First-principles data

The (211) surface plane of titanium molybdenum germanide (Ti$_{2}$MoGe$_{2}$) [P4/mbm, no. 127] was studied in DFT-r2SCAN, where its surface energy equals 1.8 J/m². Within DFT-r2SCAN, the (131) surface plane of intermetallic LaAgAl$_{2}$ [Cmcm, no. 63] is found to have a surface energy of 1.1 J/m². The (31$\bar{1}$) surface plane of potassium lead selenide (KPb$_{4}$Se$_{5}$) [C2/m, no. 12] was studied in r2SCAN+rVV10, where its surface energy equals 0.4 J/m². The (111) surface plane of Ni$_{5}$SiB [P4/nbm, no. 125] (spin-paired calculation) was studied in DFT-r2SCAN, where its surface energy equals 2.5 J/m². The (100) surface plane of MgSr$_{2}$TeO$_{6}$ [C2/m, no. 12] was studied in DFT-r2SCAN (remark: may be polar), where its surface energy equals 1.4 J/m². The (100) surface plane of cesium praseodymium aluminum oxide (Cs$_{24}$Pr$_{7}$AlO$_{24}$) [Cm, no. 8] was studied in DFT-r2SCAN (remark: perhaps lowered by a distortion), where its surface energy equals 0.3 J/m². Within r2SCAN+D4, the (110) surface plane of VTe$_{2}$I$_{2}$ [C2/m, no. 12] is found to have a surface energy of 0.1 J/m². The (012) surface plane of Al$_{2}$SrSiO$_{3}$N$_{2}$ [P2$_{1}$2$_{1}$2$_{1}$, no. 19] was studied in DFT-r2SCAN, where its surface energy equals 1.7 J/m². Within DFT-r2SCAN, the (116) surface plane of dysprosium manganese silicide (DyMn$_{2}$Si$_{2}$) [I4/mmm, no. 139] is found to have a surface energy of 1.7 J/m². Within DFT-r2SCAN, the (10$\bar{1}$3) surface plane of strontium gold arsenide (SrAuAs) [P6$_{3}$/mmc, no. 194] is found to have a surface energy of 0.8 J/m². The (011) surface plane of SrB$_{4}$Se$_{7}$ [Pmn2$_{1}$, no. 31] was studied in DFT-r2SCAN (remark: may be polar), where its surface energy equals 0.5 J/m². Within DFT-r2SCAN, the (110) surface plane of zirconium tin oxide (ZrSnO$_{4}$) [Cmmm, no. 65] is found to have a surface energy of 1.4 J/m².